Simulation summary

mBEEF gives a (100)-oriented WMoCr surface (space group P4/nmm) (7.6 Å thick) a density of states N(E) averaged over approximately EF ± 0.2 eV of 0.852 states/eV per atom.
DFT (r2SCAN) gives the (10-11) surface of Ca4Ag2Ga (space group R-3m) (4.4 Å film) a density of states N(E) averaged over approximately EF ± 0.2 eV of 0.801 states/eV per atom.
hybrid DFT (HSE06) predicts that Ba2CoN2 (space group I4/mmm) has a density of states N(E) averaged over approximately EF ± 0.2 eV of 0.284 states/eV per atom, a near-EF spin polarization of 100 % and a highest spin moment of any atom of 1.279 μB.
DFT (r2SCAN) gives the (110) surface of Nb5Pt4Cu (space group P4/mmm) (5.9 Å film) (remark: doubtful) a density of states N(E) averaged over approximately EF ± 0.2 eV of 0.868 states/eV per atom.
DFT (PBEsol) gives a (110)-oriented VAu3 surface (space group P4/nmm) (4.4 Å thick) a density of states N(E) averaged over approximately EF ± 0.2 eV of 0.686 states/eV per atom.
DFT-LDA predicts that the (110) surface of CaY2Au2CuIn3 (space group Amm2) (5.4 Å film) (remark: doubtful) has a density of states N(E) averaged over approximately EF ± 0.2 eV of 0.770 states/eV per atom.
hybrid DFT (HSE06) predicts that TiPdCuIn (space group F-43m) has a density of states N(E) averaged over approximately EF ± 0.2 eV of 0.345 states/eV per atom and a Fermi-surface average of vF of 4.293 10⁵ m/s.
DFT (PBEsol) gives the (010) surface of Ca2Ni (space group Pnma) (9.9 Å film) a density of states N(E) averaged over approximately EF ± 0.2 eV of 0.844 states/eV per atom.
HSE12 gives a 2D sheet of Ti3VTe8 (space group R-3m) (2 monolayers) a density of states N(E) averaged over approximately EF ± 0.2 eV of 0.150 states/eV per atom, a near-EF spin polarization of 10.06 % and a highest spin moment of any atom of 2.015 μB.
GAM predicts that a (010)-oriented Ag6ZnGa5 surface (space group C2/m) (8.7 Å thick) has a density of states N(E) averaged over approximately EF ± 0.2 eV of 0.310 states/eV per atom.
PBEsol+SOC predicts that a (001)-oriented TaRh surface (space group P4/nmm) (17.9 Å thick) has a density of states N(E) averaged over approximately EF ± 0.2 eV of 1.003 states/eV per atom.
DFT (r2SCAN) predicts that a (010)-oriented Sc3P2 surface (space group Pnma) (5.6 Å thick) has a density of states N(E) averaged over approximately EF ± 0.2 eV of 0.946 states/eV per atom.
DFT (r2SCAN) gives a slab model of the (110) surface of Mg3RhCu2 (approx. thickness 9 Å, Zn instead of the outermost Mg) (remark: doubtful) a density of states N(E) averaged over approximately EF ± 0.2 eV of 0.493 states/eV per atom.
HISS predicts that a slab model of the (101) surface of PdAuAl4 (approximately 14 Å thick, {111} in cubic notation, with tin replacing the outermost aluminum) has a density of states N(E) averaged over approximately EF ± 0.2 eV of 0.370 states/eV per atom.
DFT (r2SCAN) gives NiAgCu4Al2 (space group R3m) a density of states N(E) averaged over approximately EF ± 0.2 eV of 0.297 states/eV per atom.
DFT (PBEsol) gives MgLa3Y2 (space group P4/mmm) a density of states N(E) averaged over approximately EF ± 0.2 eV of 1.409 states/eV per atom, a Voigt–Reuss–Hill shear modulus of 16.12 GPa, an E_VRH of 41.72 GPa, an elastic stiffness c11 of 57.32 GPa, an elastic stiffness c12 of 10.15 GPa and an elastic stiffness c13 of 32.21 GPa.